First-principles data

| Crystal | System | Theory | Remark | Quadrupole coupling C_Q of ⁷¹Ga [MHz] |
|---|---|---|---|---|
| amorphous InGaZnO4 of low density (4.75 g/cm³) | Ga atom (bonded to 4 O; 3.98 Å from the defect) at interstitial H (charge -1; as H on metal; nearest metals Zn at 1.7 Å, In at 2.2 Å, In at 2.2 Å, Ga at 2.9 Å and In at 3.3 Å) | LAK on r2SCAN geometries | such values missed their lab check; a learned potential made the glass; usually not the lowest form at this charge; includes a lasting rearrangement of the glass | 22.2 |
| amorphous phase of In-Ga-Zn-O with 3:1:2 cation stoichiometry | Ga atom (bonded to 4 O at 1.83 to 1.89 Å), quenched sample no. 6, free of defects | LAK on r2SCAN geometries | such values missed their lab check; a learned potential made the glass | 18.2 |